crystal  symmetry  functional  remark  mixing energy relative to LaPt$_4$Al$_3$ and LaPd$_4$Al$_3$ in the R-3m structure [meV per atom]
LaPdPt3Al3  P2/m  AM05  doubtful: it includes the strain energy of another functional's geometry  18.21